crystal; space group; measured; functional; basal-plane ρe-ph at 300 K [μΩ cm]; phonon contribution to the c-axis resistivity at 300 K [μΩ cm]; electron-phonon coupling constant λ; electron MFP at 300 K [nm]
ZrCu; P4/nmm, no. 129; ZrCu (amorphous): resistivity = 178 μΩ cm (metallic glass); r2SCAN meta-GGA; 17.33; 24.31; 0.409; 6.118